First-principles data

Formula & Case & Functional & Net number of unpaired spins \\
\hline
free zirconium atom & unrestricted Kohn–Sham, lowest solution located & scalar-relativistic LDA & 2 \\